DFT (PBE) gives Zr2O2STe (P21, No. 4) (remark: doubtful: it includes the strain energy of another functional's geometry) a formation energy per atom of -2.19 eV atom⁻¹.

PBEsol+D3(BJ) predicts that In2Sb2SeTe5 (Cm, No. 8) (remark: doubtful: it includes the strain energy of another functional's geometry) has a formation energy per atom of -0.18 eV atom⁻¹.

r2SCAN meta-GGA gives AgMg2GaSe2S2 (Pmn21, No. 31) a formation energy per atom of -1.07 eV atom⁻¹.

DFT (PBEsol) gives Cd3SSe2 (P-3m1, No. 164) a formation energy per atom of -0.48 eV atom⁻¹.

r2SCAN meta-GGA predicts that Pt2Pd6SiGe7 (Cm, No. 8) has a formation energy per atom of -0.46 eV atom⁻¹.

PBE+D3(BJ) gives ordered SnS1.5Se0.5 (Cm, No. 8) a formation energy per atom of -0.48 eV atom⁻¹.

DFT (PBEsol) gives HfNiSi2 (Pmn21, No. 31) a formation energy per atom of -0.66 eV atom⁻¹.

r²SCAN+D3(BJ)-ATM gives KLaZrSnO6 (I4/mmm) a formation energy per atom of -2.99 eV atom⁻¹.

DFT (PBEsol) gives NbSiC2 (Cm, No. 8) (remark: doubtful: it includes the strain energy of another functional's geometry) a formation energy per atom of 0.04 eV atom⁻¹.

DFT (PBEsol) gives ordered FeSn0.5Si0.5 (P-6m2, No. 187) a formation energy per atom of -0.14 eV atom⁻¹.

PW91 gives B20 OsSi (remark: doubtful: it includes the strain energy of another functional's geometry) a formation energy per atom of -0.31 eV atom⁻¹. In the lab, OsSi (P213) shows a formation enthalpy of -65.2 kJ/mol (298 K).

DFT-LDA gives ScTaO4 (Cmc21) (remark: doubtful: it includes the strain energy of another functional's geometry) a formation energy per atom of -3.45 eV atom⁻¹.

RPBE+D3 predicts that PbCaO2 (Pmma, No. 51) (remark: doubtful: it includes the strain energy of another functional's geometry) has a formation energy per atom of -1.95 eV atom⁻¹.

MACE-MPA-0+D3(BJ) (machine-learned potential) gives InAlO3 (R3, No. 146) a formation energy per atom of -2.39 eV atom⁻¹.

r²SCAN+D3(BJ)-ATM gives In4Ga4As4Bi3Sb (R3m, No. 160) a formation energy per atom of -0.21 eV atom⁻¹.

DFT (PBEsol) gives LaIn (I4/mmm, No. 139) a formation energy per atom of -0.54 eV atom⁻¹.